Calculated properties

r2SCAN+D4 run on monoclinic BeZnI₄ (beryllium zinc iodide) (C2), Te_I, 1 in 24 (remark: doubtful: it includes the strain energy of another functional's geometry) finished: substitutional energy = 1.81 eV
SCAN+rVV10 run on cubic Pd₂P (palladium phosphide) (Fm-3m), Pt_Pd, 1 in 16 (remark: doubtful: it includes the strain energy of another functional's geometry) finished: substitutional energy = 0.06 eV
PBEsol run on L21 MnCo₂Sn, Pt_Sn, 1 in 8 finished: substitutional energy = 0.84 eV
HSE06 run on alpha-P₃N₅ (C2/c), Se_N (site 3 of 3), 1 in 30 (remark: doubtful: two programs disagree under PBEsol) finished: substitutional energy = 4.95 eV